First-principles data

[HSE06] m-ZrO2, Ca-N pair (Ca_Zr–N_O), charge +2, spin 1/2, on the O site with 3 Zr at a mean 2.09 Å, about C1 symmetry, nucleus: Zr with 7 O at 2.04 to 2.49 Å, 3.41 Å from the atom with the most spin: e²qQ/h (⁹¹Zr) = -44.8 MHz, asymmetry parameter of the electric-field-gradient (EFG) tensor = 0.53, ∫(ρ↑ − ρ↓) dV over the atom's Voronoi cell = 0.007 electrons, PAW-sphere s spin population of the atom = 0.001 electrons, p-orbital spin population in the atom's PAW sphere = 0.001 electrons, integrated d spin density inside the atomic PAW sphere = 0.004 electrons
[DD-PBE0 on HSE06 geometries] HfZrO4 (space group #7), Mg-Sr pair (Mg_Hf–Sr_Hf), polar orthorhombic phase, Hf and Zr in alternate (001) planes, charge -1, spin 1/2, about C1 symmetry, nucleus: Zr with 7 O at 2.04 to 2.50 Å, 3.46 Å from the atom with the most spin (remark: this charge is never the stable one): e²qQ/h (⁹¹Zr) = -66.7 MHz, ∫(ρ↑ − ρ↓) dV over the atom's Voronoi cell = -0.002 electrons
[r2SCAN on HSE06 geometries] tetragonal ZrSiO4 (space group #141), La-H pair (La_Zr–H_i), charge +2, spin 1, about C1 symmetry, nucleus: Zr with 8 O at 2.05 to 2.31 Å, 8.31 Å from the atom with the most spin (remark: the defect's images may have set the spin's place): e²qQ/h (⁹¹Zr) = -27.7 MHz, ∫(ρ↑ − ρ↓) dV over the atom's Voronoi cell = -0.013 electrons
[r2SCAN on HSE06 geometries] w-AlN, Ge-Zr pair (Ge_Al–Zr_Al), charge -1, spin 1/2, about Cs symmetry, nucleus: Zr with 4 N at 2.01 to 2.28 Å and 1 Ge at 2.60 Å, part of the defect and with the most spin (remark: not checked against measurements): e²qQ/h (⁹¹Zr) = 38.6 MHz
[DD-PBE0 on HSE06 geometries] orthorhombic HfO2 (space group #29), Ti-Zr pair (Ti_Hf–Zr_Hf), charge -1, spin 1/2, about C1 symmetry, nucleus: Zr with 7 O at 2.04 to 2.30 Å, part of the defect, 3.73 Å from the atom with the most spin (remark: not checked against measurements; the electron may be partly the host's own): e²qQ/h (⁹¹Zr) = -22.3 MHz
[r2SCAN on HSE06 geometries] sapphire (Al2O3), Hf-Zr pair (Hf_Al–Zr_Al), charge -1, spin 1/2, about C1 symmetry, nucleus: Zr with 6 O at 2.08 to 2.23 Å, part of the defect and with the most spin (remark: not checked against measurements): e²qQ/h (⁹¹Zr) = 32.1 MHz